First-principles data

At the RPBE on r2SCAN+rVV10 geometries level, a W(110)/m-Hf0.5Zr0.5O2(001) (P21/c)/W(110) capacitor under short-circuit boundary conditions (8 cation planes thick, ordered alloy, clamped to the polar phase's lattice, twofold axis a along the polar phase's long axis, bcc W strained to fit the film, abrupt single-domain model) (remark: not checked against measurements) shows an out-of-plane E-field magnitude inside the film of 0.0 MV/cm.